Computed values

Compound, Space group, System, Method, Result
BaSi2, P6/mmm, -0.5% uniaxial strain along [11-20], HSE06 hybrid DFT, density of states within about 0.2 eV of the Fermi energy 0.496 states/eV per atom; mean carrier speed at the Fermi energy 7.008 10⁵ m/s; total energy per atom referenced to zero strain -0.105 meV per atom; uniaxial stress (tension positive) 0.029 GPa
Au5 In1, #189, -, DFT (PBEsol), lowest zone-centre optic mode frequency (negative when imaginary) 49.34 cm^-1; phonon-limited in-plane resistivity ρab at 300 K 8.898 uOhm cm; phonon-limited resistivity along the c axis at 300 K 5.820 uOhm cm; total EPC strength λ 0.366; mean free path of electrons at 300 K 14.04 nm